Q: What does HSE give for trigonal ordered MnHgSe$_{0.5}$Te$_{1.5}$ (space group P3m1, No. 156) (remark: not the ground state; doubtful)?
A: The calculated band-gap energy is 0.2 eV.

Q: What does GGA-PBEsol give for Ta4Zr3TiSi4 (space group C2/m)?
A: The calculated band-gap energy is 0.0 eV.